Calculated properties

According to r²SCAN+U, orthorhombic TiVO₄ in No. 65 has a magnetic moment per atom of 0.00 μB per atom.
According to r²SCAN shifted to the HSE06 gap, rhombohedral Sc₆AtO₁₂ in No. 148 has a refractive index for 589 nm light polarised normal to the c axis of 2.35 and a refractive index n in the crystallographic c direction at λ = 589 nm of 2.30.
According to DFT-r2SCAN, tetragonal Mg₂PdAg in No. 123 (remark: metallic, and in good metals electrons carry most of the heat) has a ratio of bulk modulus to shear modulus of 2.72, a longitudinal elastic wave velocity (vl) of 4.45 km s⁻¹, a vt of 2.21 km s⁻¹, a mean sound velocity vm of 2.48 km s⁻¹, a Debye temperature of 288 K and a lower limit of lattice thermal conductivity of 0.75 W/(m·K).
At the r²SCAN+U shifted to the HSE06 gap level, monoclinic Ba₄ZrV₃O₁₂ in No. 5 shows a refractive index at 589 nm in a direction 3° from the a axis of 2.22, a refractive index along the b axis at 589 nm of 2.23 and a 589 nm index of refraction with vibration direction nearly normal to (001) of 2.41.
According to DFT-r2SCAN, SrBeTh2N4 in Cmcm has an energy separation ΔE to the next valence band of 0.00 eV.
According to DFT-r2SCAN, Sn-119 Moessbauer spectrometry of tetragonal Pd₁₂SnBi₃ in No. 123 has a Sn isomer shift δ (vs. CaSnO₃ or SnO₂) of 1.67 mm/s, a ΔEQ(Sn) of 0.15 mm/s, a principal component of the electric field gradient at the tin site of -1.79 ×10²¹ V/m² and a ηQ(Sn) of 0.00.
At the DFT-r2SCAN level, Sc12Ni5Sn in Immm shows a spontaneous magnetization of 0.025 T and a P(EF) of 14 %.
At the DFT-r2SCAN level, tetragonal ScPt₆Ga in No. 123 shows a mean Bader basin volume V_Bader of Sc of 9.0 Å³, a mean Bader basin volume V_Bader of Pt of 17.2 Å³ and a mean Bader basin volume V_Bader of Ga of 10.4 Å³.